Task: estimate the PET-OMat-S (machine-learned potential) result for the RuCo4Si5(110) surface in P4/mmm, #123 (film 8.0 angstroms in thickness).
Answer: surface energy per unit area 0.87 J m⁻²

Task: estimate the r2SCAN meta-GGA result for the TiFeCuAl(110) surface in F-43m, #216 (film 16.6 angstroms in thickness) (remark: doubtful: it includes the strain energy of another functional's geometry).
Answer: surface energy per unit area 2.07 J m⁻²

Q: What does rev-vdW-DF2 give for the SrPd2InSi(100) surface in P4/nmm, #129 (film 8.7 angstroms in thickness) (remark: doubtful: it includes the strain energy of another functional's geometry)?
A: The surface energy per unit area is 1.02 J m⁻².

Q: What does r2SCAN meta-GGA give for the Ca3Ag2F8(100) surface in P2/m, #10 (film 6.7 angstroms in thickness)?
A: The surface energy per unit area is 0.34 J m⁻².

Q: What does r2SCAN meta-GGA give for the (100) surface of CaZn2Si2 in I4/mmm (8.3 Å film)?
A: The surface energy per unit area is 0.93 J m⁻².

Task: estimate the MACE-MPA-0 (machine-learned potential) result for the (11-20) surface of Rb3OI in P63/mmc (11.6 Å film).
Answer: surface energy per unit area 0.11 J m⁻²

Q: What does PET-MAD-S 1.6 (machine-learned potential) give for the AuCuF6(110) surface in P21/c, #14 (film 8.6 angstroms in thickness)?
A: The surface energy per unit area is 0.59 J m⁻².

Q: What does r2SCAN meta-GGA give for the PtCu2Al2(11-20) surface in P3m1, #156 (film 4.1 angstroms in thickness)?
A: The surface energy per unit area is 1.45 J m⁻².